First-principles data

crystal  case  functional  remark  result
ferroelectric t-KNbO3(001) (P4mm) between (001)-oriented silver plates with no voltage across them  17 cation planes thick, ending in KO, fcc Ag strained to fit the film, abrupt single-domain model  r²SCAN+rVV10  not checked against measurements; carriers spilled into the film in r2SCAN+rVV10, so barriers and fields reflect a pinned band edge, not the interface  out-of-plane polarization in the film's middle as a share of the bulk's 55 %
gas-phase reaction HfI4 + HOSiH2OSiH2OH → Hf(OSiH2OSiH2OH)I3 + HI  second reactant: a molecular model of a pair of neighbouring silanols; surface modeled: silica  transition-state theory with Eckart tunneling on ωB97M-V//ωB97X-D3(BJ)  not checked against measurements; a proton relay through the neighboring OH wasn't searched, and can be far lower; another of the model's groups binds in the highest saddle, which may lie too low; overstated, as the saddle lies below the reactants  log10 of the rate constant in cm³ molecule⁻¹ s⁻¹ (100 °C, high-pressure limit) -9.7; log10 of the rate constant in cm³ molecule⁻¹ s⁻¹ (200 °C, high-pressure limit) -10.1; log10 of the rate constant in cm³ molecule⁻¹ s⁻¹ (300 °C, high-pressure limit) -11.0; log10 of the rate constant in cm³ molecule⁻¹ s⁻¹ (400 °C, high-pressure limit) -11.7
bare RuAl(110)  C atom (bonded to 3 H and C; one of 3 alike) of intact adsorbed (2,4-dimethylpentadienyl)(ethylcyclopentadienyl)ruthenium, coverage 1.00 per nm²  r²SCAN ΔSCF on r²SCAN+rVV10 geometries  not checked against measurements; partly dissociated, with a bond stretched by over 18%  core-level C 1s binding-energy shift (relative to C bonded to 3 H and C in gaseous Ru(EtCp)(dmpd), 1.51 Å from its heavy neighbour, after adding the adsorbate-free surface's work function) -0.60 eV; initial-state part of the C 1s shift (relative to C bonded to 3 H and C in gaseous Ru(EtCp)(dmpd), 1.51 Å from its heavy neighbour, after adding the adsorbate-free surface's work function) 1.19 eV; final-state (screening) part of the C 1s shift (relative to C bonded to 3 H and C in gaseous Ru(EtCp)(dmpd), 1.51 Å from its heavy neighbour, after adding the adsorbate-free surface's work function) -1.79 eV
interstitial K atom in amorphous SiOC with 9% C and no H  net charge +1, mean of the cells  r2SCAN  the glass is a bond-switching model  Bader charge of K (at the transition state of migration) 0.94 e; net spin moment (at the transition state of migration) 0 μB; distance from K to its nearest atom (at the transition state of migration) 2.85 Å; strain energy of the glass (at the transition state of migration) 0.21 eV
interstitial oxygen in amorphous indium gallium zinc oxide (In:Ga:Zn = 10:1:1)  peroxide dumbbell when relaxed at charge 0, O–Zn 2.10 Å and O–In 2.28 Å at one end, O–In 2.18/2.19/2.37 Å at the other  r2SCAN  a learned potential made the glass; not checked against measurements, and a related check on crystals missed; the RPA puts such levels lower in energy; one site in one model; includes a lasting rearrangement of the glass  transition level below conduction band (0/-2) 0.29 eV
α-cristobalite SiO2 (101) with silanol number α_OH = 4.9 nm⁻² (single silanols)  C atom (in C16H41HfN4; bonded to 3 H and C; 2.5 Å above the adsorbate-free surface's top heavy atom) of reacted Hf(NEt2)4 (turned into C16H41HfN4 (with H from the slab, on O)), adsorption density 0.61 nm⁻²  HSE06 ΔSCF on r²SCAN+rVV10 geometries  not checked against measurements; other products may be lower  core-level C 1s binding-energy shift (relative to C bonded to 3 H and C in gaseous Hf(NEt2)4) 0.65 eV
formation of Al(CH3CH(CH3)O)* and one I adatom from Al(CH3CH(CH3)O)I* on the Al-terminated (110) surface of γ-phase TiAl  -  harmonic transition-state theory on RPBE//rev-vdW-DF2  -  log10 of the forward rate constant in s⁻¹ (200 °C) 5.1; log10 of the forward rate constant in s⁻¹ (300 °C) 6.4; log10 of the forward rate constant in s⁻¹ (400 °C) 7.3; log10 of the backward rate constant in s⁻¹ (300 °C, per site at unit coverages) 9.7
NH2/NH-terminated amorphous Si3N4 (4.3 NH2/nm², 4.3 NH/nm²)  reaction N-H* + MoCl5 → N-MoCl4* + HCl at a full inhibitor layer of dichlorodimethylsilane (bound by SiMe2Cl2 + H* → SiC2H6Cl* + HCl; 2.6 per nm²), less one molecule per cell,, A = 1.16 nm², P = 10 Pa  transition-state theory on optB88-vdW//r²SCAN+rVV10  not checked against measurements; its edge-sharing tetrahedra may be unusually reactive; one patch of a glass that a learned potential made; the slab has a lower form; with estimated vibrations  log10 of the net rate per site in s⁻¹, ignoring competing reactions (250 °C) -0.3; log10 of the net rate per site in s⁻¹, ignoring competing reactions (400 °C) -0.7; log10 of the net rate per site in s⁻¹, ignoring competing reactions (550 °C) -0.9
the reaction CH3NCH* → CH2NCH* + H* on Si-terminated IrSi(011) (axes b < a < c)  -  harmonic transition-state theory on rev-vdW-DF2  this method missed its lab check on barriers  log10 of the forward rate constant in s⁻¹ (200 °C) 0.1; log10 of the forward rate constant in s⁻¹ (300 °C) 2.2; log10 of the forward rate constant in s⁻¹ (400 °C) 3.7; log10 of the backward rate constant in s⁻¹ (300 °C, per site at unit coverages) 7.6
SiF2CH3 adsorbed on Si-terminated hexagonal MoSi2(10-11)  -  r²SCAN+rVV10//rev-vdW-DF2  the same calculation in rev-vdW-DF2 missed its lab check; some starts fell apart, so it may be short-lived  formation energy (against CH4(g), SiH4(g), HF(g) and H2(g)) -3.09 eV
gaseous [ZnMe(OAc)]2  -  PBE0-D3(BJ)  -  Zn-C distance (centre to ligand) 1.932 Å; shortest Zn-O distance (centre to ligand) 1.951 Å; longest Zn-O distance (centre to ligand) 1.967 Å; intrinsic atomic orbital charge on the central Zn 1.33 e; Bader charge on the central Zn 1.07 e; distance between the two central atoms 3.103 Å
amorphous In-Ga-Zn oxide (In:Ga:Zn = 1:2:1)  Ga atom (bonded to 4 O at 1.82 to 1.94 Å), defect-free, quenched sample 4  r2SCAN  such values missed their lab check; a learned potential made the glass  quadrupole coupling C_Q of ⁷¹Ga 17.7 MHz; field-gradient asymmetry η 0.37